DFT results

formula & case & functional & remark & dissociation energy at 0 K [eV] \\
\hline
gas-phase dissociation InMe2(dmae)⁻ (rearranged) → InMe2 + dmae⁻ & dmae: 2-dimethylaminoethoxo & ωB97M-V//ωB97X-D3(BJ) & not checked against measurements; the ion is at best metastable; a dipole-bound anion wouldn't show in this basis & 2.19 \\
gas-phase dissociation BEtCl2⁺ → BCl2 + C2H5⁺ & - & ωB97M-V//ωB97X-D3(BJ) & not checked against measurements & 2.14 \\
gas-phase cleavage of the parent ion ZrClI⁺ into the fragment ion ZrI⁺ and atomic Cl & - & ωB97M-V//ωB97X-D3(BJ) & not checked against measurements & 4.67 \\
reaction RhH(CO)$_4$⁺(g) → RhH(CO)$_3$(g) + CO⁺(g) & - & ωB97M-V//ωB97X-D3(BJ) & not checked against measurements & 6.97 \\
reaction SiH$_2$(PH$_3$)⁺(g) → SiH$_2$(g) + PH$_3$⁺(g) & - & ωB97M-V//ωB97X-D3(BJ) & not checked against measurements & 3.29 \\
dissociation of gaseous MoBr(CO)⁻ into MoBr⁻ and CO & - & ωB97M-V//ωB97X-D3(BJ) & not checked against measurements & 1.45 \\
gas-phase fragmentation of the SnHBr⁻ anion to SnBr⁻ and atomic hydrogen & - & ωB97M-V//ωB97X-D3(BJ) & not checked against measurements & 2.60 \\
gas-phase cleavage of the parent ion CF$_2$ClI⁺ into the fragment ion CFClI⁺ and atomic F & - & ωB97M-V//ωB97X-D3(BJ) & not checked against measurements & 2.67 \\
gas-phase dissociation Sn(acac)2⁺ → Sn(acac)⁺ + acac & acac: acetylacetonato & ωB97M-V//ωB97X-D3(BJ) & not checked against measurements & 1.70 \\
O⁺ elimination from SOF$_2$⁺ in vacuum to yield SF$_2$ & - & ωB97M-V//ωB97X-D3(BJ) & not checked against measurements & 7.11 \\
ZrH$_2$Cl$_2$⁻(g) → ZrH$_2$Cl(g) + Cl⁻(g) & - & ωB97M-V//ωB97X-D3(BJ) & not checked against measurements; a structure keeps a stray imaginary mode & 3.05 \\
gas-phase dissociation nPrNH2⁺ → NH2CH2CH2 + CH3⁺ & parent molecule: propylamine & ωB97M-V//ωB97X-D3(BJ) & not checked against measurements & 4.90 \\